Calculations on La3CoAl3Ge2 (P-62m) with r2SCAN meta-GGA yield a La 5d electron count per atom (filled states) of 2.3, a La 5d-band center vs. EF (occupied states) of -2.36 eV, a La 4f electron count per atom (filled states) of 0.2, a La 4f-band center vs. EF (occupied states) of -1.68 eV, a Co 3d electron count per atom (filled states) of 7.8 and a Co 3d-band center vs. EF (occupied states) of -1.81 eV. Calculations on Zr3Rh4Sn (Pm) with r2SCAN meta-GGA yield an unscreened Drude plasma frequency ħω_p of 2.62 eV, a smallest principal Drude plasma energy ħω_p of 2.39 eV, a lowest bulk plasmon energy of 13.34 eV, a solar-weighted absorptance of an optically thick sample of 44 %, a T_vis of a 10 nm film of 20 % and a spectral width of the indefinite-permittivity range of 0.00 eV. With r2SCAN meta-GGA, we obtain for Ba2Mg2As2O (C2/m) a splitting of the top two valence bands of 0.01 eV. Calculations on CaPuTiO6 (P-31c) with r²SCAN shifted to the HSE06 gap yield a n∞ of 2.18, an electronic dielectric constant of 4.76, a RI at 589 nm of 2.29, a long-wavelength Δn of 0.333, a double refraction for 589 nm light of 0.417 and an energy at which direct absorption first reaches 1 per micrometre of 2.57 eV. Calculations on CrP2O6 (C2/c) with r²SCAN+U yield an E_form of -2.34 eV/atom. Calculations on TeAt3 (C2/m) with r²SCAN+rVV10 yield a m* of holes at 3° from the normal to (100) of 0.30 m_e, a hole effective mass along b of 1.1 m_e and a hole effective mass mh* at 3° from [001] of 2.8 m_e. With r²SCAN+rVV10, we obtain for Y6PtTe5 (C2/m) a calculated bandgap of 0.00 eV. With HSE06 hybrid DFT, we obtain for B1 calcium polonide a calculated direct gap Eg^dir of 2.48 eV, a calculated fundamental gap including spin–orbit effects of 1.21 eV and a calculated smallest same-k valence-to-conduction gap with SOC of 1.64 eV. Calculations on C10H20I2Si2 (P-1) with r²SCAN+rVV10 yield an E_above_hull of 131 meV per atom, an atomisation energy per atom of 4.13 eV/atom, a density of 1.90 g/cm3 and a formation energy with SOC of -0.115 eV/atom. With r2SCAN meta-GGA, we obtain for LiPdGa2 (Fm-3m) an E_form of -0.52 eV/atom. Calculations on Hf4C2Se (R-3m) with r2SCAN meta-GGA yield a real part of the relative permittivity at 633 nm of 1.0 and an Im(ε) at 633 nm of 16. With r2SCAN meta-GGA, we obtain for Zr2Ni9Ge (P4/mmm) a volume of 12.2 A^3/atom. Calculations on SrRu3O9 (P2_1/m) with r2SCAN meta-GGA yield an incompressibility of 126 GPa. Calculations on Li3RaSb2 (C2/m) with HSE06 hybrid DFT yield a calculated direct gap Eg^dir of 0.95 eV, a calculated fundamental gap including spin–orbit effects of 0.37 eV and a calculated smallest same-k valence-to-conduction gap with SOC of 0.88 eV. Calculations on Mg6GaSn5 (P2/m) with r2SCAN meta-GGA yield a Ga 4s electron count per atom (filled states) of 1.7, a Ga 4s-band center vs. EF (occupied states) of -5.66 eV, a Ga 4p electron count per atom (filled states) of 2.7, a Ga 4p-band center vs. EF (occupied states) of -2.95 eV, a Sn 5s electron count per atom (filled states) of 1.7 and a Sn 5s-band center vs. EF (occupied states) of -7.21 eV. Calculations on Hf3Al3C (Fd-3m) with r2SCAN meta-GGA yield a calculated bandgap of 0.00 eV.